Simulation summary

With r²SCAN molecular dynamics, we obtain for one impact of a neutral 25 eV Ne atom on initially bare Si(100), with buckled dimers (p(2×2)), after adding 13.5 F per nm² (incident along the normal, aimed at a point 0.1 Å from the highest Si atom, on a line that passes 1.30 Å from F 0.8 Å above the top and 1.50 Å from F 0.6 Å above the top, slab at 0 K, depths below the host's highest atom, negative above it) (remark: one trajectory, not a mean) a projectile depth in the 34.4 fs snapshot of -1.67 Å, a projectile depth in the 43.4 fs snapshot of -2.16 Å, a projectile depth in the 52.3 fs snapshot of -2.66 Å, a projectile depth in the 61.2 fs snapshot of -3.17 Å and a projectile depth in the 70.1 fs snapshot of -3.67 Å.
Calculations on an In atom (bonded to 6 O; 2.80 Å from the defect) at interstitial H (charge +1; as a hydroxyl; nearest metals Ga at 2.4 Å, Ga at 2.5 Å, In at 2.5 Å, Ga at 2.6 Å and In at 2.8 Å) in non-crystalline In-Ga oxide of metal composition In:Ga = 1:2 with HSE06 on r²SCAN geometries (remark: such values missed their lab check, which had only other elements; a learned potential made the glass) yield a ¹¹⁵In nuclear quadrupole coupling constant (C_Q) of 248 MHz.
Calculations on an O atom (bonded to 3 Ga and 1 Zn; to 2 Ga and 1 Zn without the defect; 2.95 Å from the defect) at interstitial H (charge -1; as a hydroxyl; nearest metals Zn at 2.2 Å, Zn at 2.4 Å, Ga at 2.5 Å, Ga at 3.0 Å and Ga at 3.0 Å) in non-crystalline Ga-Zn oxide of metal composition Ga:Zn = 1:1 with LAK on r²SCAN geometries (remark: such values missed their lab check; a learned potential made the glass; metals trap two of the electrons; includes a lasting rearrangement of the glass) yield a nuclear quadrupole coupling constant C_Q of ¹⁷O of -2.88 MHz.
With r²SCAN, we obtain for an O atom (bonded to 4 In; 2.56 Å from the defect) at an O vacancy holding one H (charge +1; as H on metal; the missing O was bonded to 4 In; nearest metals In at 2.0 Å, In at 2.2 Å, In at 2.2 Å, In at 2.3 Å and Ga at 3.3 Å) in amorphous In-Ga-Zn oxide (In:Ga:Zn = 3:2:1) (remark: such values missed their lab check; a learned potential made the glass) a nuclear quadrupole coupling constant C_Q of ¹⁷O of 2.58 MHz and an electric-field-gradient (EFG) asymmetry η of 0.25.
With collision-limit rate theory on ωB97M-V//ωB97X-D3(BJ), we obtain for the exchange reaction TaH2Cl3(g) + BH3(g) → TaH3Cl2(g) + BH2Cl(g) (remark: not checked against measurements; no saddle was found, and the real rate may be far lower; the pair may be trapped as a complex) a common logarithm of an upper bound on the high-pressure-limit reaction probability per collision at 100 °C of -5.5, a common logarithm of an upper bound on the high-pressure-limit reaction probability per collision at 200 °C of -4.1, a common logarithm of an upper bound on the high-pressure-limit reaction probability per collision at 300 °C of -3.2 and a common logarithm of an upper bound on the high-pressure-limit reaction probability per collision at 400 °C of -2.6.
Calculations on a surface Ti atom (bonded to 5 N, and to C of the adsorbate; 0.1 Å below the adsorbate-free surface's top heavy atom; one of 2 alike) beside intact adsorbed BMe3 on bare, unpassivated (100) TiN (coverage 0.86 per nm²) with r²SCAN on r²SCAN+rVV10 geometries yield a ground-state QTAIM charge of Ti of 1.82 e, a Bader charge on Ti in the core-hole state, including the charge of the hole of 1.45 e and a highest minus lowest initial-state Ti 2p3/2 core-level shift (CLS) among like atoms of 0.07 eV.
Calculations on a free-standing 0.91 nm thick (112) film of Al3Ti in I4/mmm (D022 structure, 4 atomic layers, 300 K, current along [11-1]) with PBEsol on rescaled r²SCAN geometries (remark: not checked against measurements; functionals differ widely on its moments) yield a ballistic conductance per unit width for a Fermi level shift of -0.2 eV of 5.45 G₀/nm, a ballistic conductance per unit width for a Fermi level shift of -0.1 eV of 5.96 G₀/nm, a ballistic conductance per unit width for a Fermi level shift of +0.1 eV of 4.88 G₀/nm and a ballistic conductance per unit width for a Fermi level shift of +0.2 eV of 4.46 G₀/nm.
Calculations on the reaction Ru(dmbd)(CO)3* → Ru(dmbd)(CO)2* + CO* on Al/Ru-terminated RuAl(110) (dmbd: 2,3-dimethylbutadiene) with harmonic transition-state theory on rev-vdW-DF2 (remark: this method missed its lab check on barriers) yield a base-10 logarithm of the forward reaction rate constant in s⁻¹ at 200 °C of 12.4, a base-10 logarithm of the forward reaction rate constant in s⁻¹ at 300 °C of 12.5, a base-10 logarithm of the forward reaction rate constant in s⁻¹ at 400 °C of 12.6, a log10(k_rev/s⁻¹) at 300 °C, per site at unit coverages of -0.2 and a reactive sticking coefficient at 300 °C (log10) of 0.0.
Calculations on GeH4/GaAs(110), clean surface (coverage 0.74 per nm², intact) with HSE06-D3//r²SCAN+rVV10 (remark: the same calculation in r2SCAN+rVV10 missed its lab check) yield a ΔE_ads (negative means binding) of -0.48 eV.
With LAK on r²SCAN geometries, we obtain for an O atom (bonded to 3 Ga; 2.67 Å from the defect) (the higher in coupling of 2 such) at an O vacancy holding two H (charge +2; as one H on metal and a hydroxyl; the missing O was bonded to 3 Ga; nearest metals Ga at 1.8 Å, Ga at 1.8 Å, Ga at 2.5 Å, Ga at 3.3 Å and Ga at 3.4 Å) in non-crystalline Ga-Zn oxide of metal composition Ga:Zn = 5:1 (remark: such values missed their lab check; a learned potential made the glass) a nuclear quadrupole coupling constant C_Q of ¹⁷O of 5.29 MHz.
Calculations on the reaction of W(NH2)2Br3 with NH3 to form W(NH2)3Br2 and HBr in the gas phase with PW6B95-D3(BJ)//ωB97X-D3(BJ) (remark: the same calculation in ωB97M-V missed its lab check on activation energies; the saddle lies below the separated products; strong spin-orbit coupling is left out) yield a 298 K activation enthalpy for the doublet channel measured from the separated-reactant asymptote of 13.8 kJ/mol.
Calculations on an O atom (bonded to 4 In at 2.13 to 2.35 Å) in amorphous In-Ga-Zn-O (In:Ga:Zn = 10:1:1) (defect-free, quenched sample 6) with LAK on r²SCAN geometries (remark: such values missed their lab check; a learned potential made the glass; the sign means little, as η is near 1) yield a nuclear quadrupole coupling constant C_Q of ¹⁷O of -3.45 MHz.